tetragonal AgAlGeS<sub>4</sub> (space group I-4) was studied in r2SCAN, where its atomic volume equals 22 Å3/atom.

Au₂ZnGeS₄ (space group I4̄2m) was studied in PBEsol, where its formation enthalpy equals -0.2 eV/atom.

Within SevenNet-l3i5 (machine-learned potential), orthorhombic Ir<sub>2</sub>PtZn<sub>4</sub> (space group Cmmm) is found to have a lowest Γ-point phonon frequency excluding acoustic modes (imaginary reported as negative) of 70.44 cm-1.

Within HSE06, SiSn (space group R-3m) is found to have a calculated E<sub>gap</sub> of 0.9 eV.

Within SevenNet-0 (machine-learned potential), trigonal LaZrNi<sub>2</sub>Ge<sub>2</sub> (space group P-3m1) is found to have a B<sub>0</sub> of 108 GPa.

Within r2SCAN, RbK₂InCl₄ (space group P2/m) ((001) in-plane biaxial strain of -0.75%) is found to have a calculated E<sub>gap</sub> of 3.8 eV.

Within TM, cubic RuSn (space group Pm-3m) (on the lattice of RuAl) is found to have a calculated E<sub>gap</sub> of 0.0 eV.

Within BEEF-vdW, hexagonal Hf<sub>6</sub>NiGe<sub>2</sub> (space group P-62m) is found to have a formation enthalpy of -0.5 eV/atom.

Within TPSSh, monoclinic AgAu<sub>2</sub>TeSe<sub>3</sub>Br (space group Cm) is found to have a calculated E<sub>g</sub> (direct) of 1.525 eV.

Within r2SCAN, NaTlFe2S4 (space group Cm) (remark: not the ground state; doubtful) is found to have a mass per unit volume of 4.616 g/cm3, a mean nearest-neighbor separation of 2.327 angstrom, an a-axis length of 11.87 angstrom, a lattice constant b of 5.065 angstrom, a length of lattice vector c of 6.535 angstrom and a cell angle beta (conventional cell) of 121.1 deg.

Within MS2, WMoPt2 (space group Cmmm) is found to have a calculated E<sub>gap</sub> of 0.0 eV.

Within evGW@r2SCAN, Na4Be4AsP3 (space group I4mm) (at 3 GPa) is found to have a calculated E<sub>g</sub> (direct) of 2.735 eV.

monoclinic Sb<sub>2</sub>S<sub>3</sub> (space group P2<sub>1</sub>/m) was studied in HSE06, where its calculated E<sub>g</sub> (direct) equals 1.344 eV. Measurements on Sb2S3 (Pnma) find a smallest direct gap of 1.72 eV (single crystal, optical absorption).

Mn3Ir (space group Pm-3m) was studied in r2SCAN+SOC (remark: doubtful: the cells may be in different spin or electronic states, so their differences needn't come from the stated change), where its DOS near E<sub>F</sub> (about ±0.2 eV) equals 1.077 states/eV per atom, its highest spin moment of any atom equals 1.347 μB and its highest atom-resolved orbital moment m<sub>L</sub> in absolute value equals 0.052 μB. In experiments on Mn3Ir (phase not stated), the ordered moment is 2.6 μB (for Mn).

Within rev-vdW-DF2, orthorhombic Zr<sub>2</sub>Pd<sub>4</sub>HgAu (space group Cmmm) is found to have a DOS near E<sub>F</sub> (about ±0.4 eV) of 0.481 states/eV per atom.

tetragonal AuCuIn<sub>4</sub> (space group P4/mmm) (+1% biaxial strain in the (110) plane) was studied in OFR2, where its calculated E<sub>gap</sub> equals 0.0 eV.

orthorhombic Nb<sub>3</sub>Mo<sub>5</sub> (space group Cmmm) was studied in PET-MAD-S 1.6 (machine-learned potential), where its lowest Γ-point phonon frequency excluding acoustic modes (imaginary reported as negative) equals 136.3 cm-1.

tetragonal Sc<sub>2</sub>RuZn<sub>2</sub> (space group I4/mmm) was studied in optB88-vdW, where its calculated E<sub>gap</sub> equals 0.0 eV.

trigonal Rb<sub>2</sub>HfCl<sub>6</sub> (space group P-3m1) (on the lattice of Rb2TiCl6) was studied in r2SCAN, where its static ε<sub>r</sub> equals 7.

Within HSE06+BSE, monoclinic ordered Ge<sub>0.75</sub>Sn<sub>0.25</sub>O<sub>2</sub> (space group C2/m) is found to have an index of refraction n at a wavelength of 589 nm accounting for electron-hole attraction of 2.048.

Within r2SCAN, triclinic Mg<sub>2</sub>Hg<sub>4</sub>Te<sub>3</sub>Se<sub>3</sub> (space group P1) is found to have a m<sub>e</sub>* of 0.05 m_e.

Within PBEsol, cubic Ba<sub>2</sub>LuBiO<sub>6</sub> (space group Fm-3m) is found to have an atomic volume of 15 Å3/atom.

Within r2SCAN, trigonal Lu<sub>2</sub>O<sub>2</sub>Se (space group P-3m1) is found to have a formation enthalpy of -3.4 eV/atom.

rhombohedral ThOHF (space group R-3m) was studied in RS-DDH, where its calculated E<sub>g</sub> (direct) equals 6.510 eV.